Simulation summary

HSE06 hybrid DFT run on ordinary carbon-carbon bond near the boundary between SiO2 and the polar faces of the 4H polytype of SiC (model 4), 1.1 Å into the 4H-SiC from interface 1, the Si face, (0001), of 4H-SiC against SiO2, at a site bonded to 1 C + 3 Si (remark: one site in one model; this method missed its lab check) finished: isotropic hyperfine constant a_iso for C-13 on the atom carrying the most spin, charge state -1 = 126.2 MHz